Simulation summary

orthorhombic Ag2GeSTe2 (#36), (010) surface, t_film = 10.9 Å by r2SCAN -> calculated Eg 0.62 eV
AgCuS6 (C2/m) by PET-OMAD-S (machine-learned potential) (remark: doubtful: it includes the strain energy of another functional's geometry) -> formation enthalpy 0.00 eV atom⁻¹
monoclinic Cu2HgSnSe3S (#8) by optB88-vdW -> Cu2HgSnSe4–Cu2HgSnS4 mixing energy (I-42m endmembers as reference) 0.282 meV per atom
monoclinic Sc4AsTe3Se (#8) by PBEsol -> polycrystalline longitudinal elastic wave velocity vl 4.464 km/s, aggregate shear-wave velocity VS 2.640 km/s, θD from elastic constants 299.5 K